{"compound": "monoclinic Fe3Ga2Te2", "space_group": "C2/m, No. 12", "method": "DFT-r2SCAN", "V/N [Å3/atom]": 19.9}
{"compound": "orthorhombic Zn2(NH2)F3", "space_group": "Cmcm, No. 63", "method": "DFT-HSE06", "calculated bandgap [eV]": 5.00}
{"compound": "orthorhombic CoPt8", "space_group": "Immm, No. 71", "method": "DFT-r2SCAN", "ρ_calc [g/cm³]": 19.96, "energy above the lowest-energy combination of other phases [meV per atom]": 10, "cohesive energy (E_coh) [eV/atom]": 5.64, "DOS at EF [per eV per atom]": 1.08}
{"compound": "CuMg4O5", "space_group": "I4/m", "method": "r²SCAN+U", "largest site-resolved magnetic moment [μB]": 0.70, "magnetic polarization J [T]": 0.00, "energy of the lowest non-ferromagnetic order relative to the ferromagnetic state [meV per magnetic atom]": -24}